Computed values

When 4H-zinc sulphide in P6$_3$mc, no. 186 (+1.8% shear strain between [0001] and [1-100]) is calculated with MACE-MPA-0 (machine-learned potential), the energy relative to the unstrained cell is 0.537 meV/atom and the shear stress is 0.470 GPa. When TaRh3Co3Al in Amm2 (+1.5% shear strain between [001] and [010]) is calculated with MACE-MPA-0 (machine-learned potential), the energy relative to the unstrained cell is 0.757 meV/atom and the shear stress is 1.210 GPa. When C$_5$FeO$_5$ in C2/c, no. 15 (-2.4% biaxial strain in the (100) plane) is calculated with rVV10, the energy relative to the unstrained cell is 1.334 meV/atom and the mean in-plane stress, positive in tension is -0.627 GPa. We ran PBEsol on Ni3Ti-type TiPt$_3$ (+2% biaxial strain in the (0001) plane, other dimensions held) and found that its energy relative to the unstrained cell is 20.74 meV/atom and its mean in-plane stress, positive in tension is 10.97 GPa. We ran PBEsol on rubidium sodium arsenide (RbNa$_5$As$_2$) in Immm, no. 71 (-0.5% biaxial strain in the (010) plane) and found that its energy relative to the unstrained cell is 0.329 meV/atom and its mean in-plane stress, positive in tension is -0.179 GPa. When SrCuInS3 in Cmcm (-1.5% uniaxial strain along [001], other dimensions held) is calculated with r²SCAN, the energy relative to the unstrained cell is 1.555 meV/atom and the uniaxial stress, positive in tension is -1.474 GPa. When K2NaLaF6 in I4/m (+0.75% equibiaxial strain in (001)) is calculated with r²SCAN, the energy relative to the unstrained cell is 0.109 meV/atom and the mean in-plane stress, positive in tension is 0.479 GPa. When α-yttrium pyrosilicate in P$\bar{1}$, no. 2 (+0.5% uniaxial strain along [001]) is calculated with PET-OMAD-S (machine-learned potential), the energy relative to the unstrained cell is 0.125 meV/atom and the uniaxial stress, positive in tension is 0.694 GPa. We ran MACE-MPA-0 (machine-learned potential) on CoB in I41/amd (+1% biaxial strain in the (001) plane, other dimensions held) and found that its energy relative to the unstrained cell is 2.840 meV/atom and its mean in-plane stress, positive in tension is 5.687 GPa. We ran SevenNet-0 (machine-learned potential) on SnCd$_3$STe$_3$ in P3m1, no. 156 (+1.6% biaxial strain in the (11-20) plane) and found that its energy relative to the unstrained cell is 1.339 meV/atom and its mean in-plane stress, positive in tension is 0.403 GPa. We ran r²SCAN on Ca3ScNSb2 in Immm (+1% uniaxial strain along [010], other dimensions held) and found that its energy relative to the unstrained cell is 0.949 meV/atom and its uniaxial stress, positive in tension is 1.329 GPa. We ran r²SCAN on YSc4Ir5 in P4/mmm (+0.8% biaxial strain in the (001) plane) (remark: doubtful: the k-mesh, or the interpolation on it, may be too coarse) and found that its energy relative to the unstrained cell is 2.133 meV/atom and its mean in-plane stress, positive in tension is 2.515 GPa. We ran rigid-ion Morse (force field) on SiGeO4 in I-4 (+1.8% shear strain between [100] and [001]) (remark: doubtful) and found that its energy relative to the unstrained cell is 1.200 meV/atom and its shear stress is 1.131 GPa. When beryllium manganese telluride (BeMn$_3$Te$_4$) in P$\bar{4}$m2, no. 115 (+2.25% uniaxial strain along [110], other dimensions held) is calculated with SevenNet-l3i5 (machine-learned potential), the energy relative to the unstrained cell is 2.407 meV/atom and the uniaxial stress, positive in tension is 1.146 GPa. We ran r²SCAN on SnGe$_2$SeTe$_2$ in P$\bar{3}$m1, no. 164 (+3% biaxial strain in the (11-20) plane) (remark: doubtful) and found that its energy relative to the unstrained cell is 15.12 meV/atom. When magnesium cadmium zinc telluride (MgCd$_2$Zn$_3$Te$_6$) in Cm, no. 8 (-2.25% biaxial strain in the (010) plane, other dimensions held) is calculated with PET-OMat-S (machine-learned potential), the energy relative to the unstrained cell is 9.544 meV/atom and the mean in-plane stress, positive in tension is -2.197 GPa. When Hg2CuTi-type Mn$_2$CoGe (-2.25% biaxial strain in the (001) plane) is calculated with SevenNet-0 (machine-learned potential), the energy relative to the unstrained cell is 1.323 meV/atom and the mean in-plane stress, positive in tension is -0.818 GPa. When Ru$_3$AlCo$_3$ intermetallic in R3m, no. 160 (-3.6% uniaxial strain along [0001], other dimensions held) is calculated with r²SCAN (remark: not the ground state; doubtful), the energy relative to the unstrained cell is 22.43 meV/atom and the uniaxial stress, positive in tension is -15.39 GPa. We ran HSE12 on Ba3Cu6SiGe2 in C2/m (+2.25% biaxial strain in the (001) plane) (remark: doubtful) and found that its energy relative to the unstrained cell is 9.922 meV/atom. When barium magnesium lead oxide (Ba$_6$MgPbO$_2$) in Fm$\bar{3}$m, no. 225 (+2% biaxial strain in the (001) plane) is calculated with PET-MAD-S 1.6 (machine-learned potential), the energy relative to the unstrained cell is 5.387 meV/atom and the mean in-plane stress, positive in tension is 1.255 GPa. We ran PET-MAD-S 1.6 (machine-learned potential) on tetragonal cesium lead tribromide (-3% uniaxial strain along [001]) and found that its energy relative to the unstrained cell is 5.112 meV/atom and its uniaxial stress, positive in tension is -1.358 GPa. We ran r²SCAN on Sc$_4$TiCd$_5$ intermetallic in P4/mmm, no. 123 (-1% biaxial strain in the (110) plane) (remark: doubtful) and found that its energy relative to the unstrained cell is 2.249 meV/atom and its mean in-plane stress, positive in tension is -1.776 GPa. When PtNi7 in P-6m2 (+1.5% uniaxial strain along [11-20], other dimensions held) is calculated with MEAM (force field), the energy relative to the unstrained cell is 2.384 meV/atom and the uniaxial stress, positive in tension is 4.289 GPa. We ran PET-OMat-S (machine-learned potential) on Au$_3$Cu intermetallic in Pm$\bar{3}$m, no. 221 (+1% biaxial strain in the (110) plane) and found that its energy relative to the unstrained cell is 1.418 meV/atom and its mean in-plane stress, positive in tension is 1.408 GPa.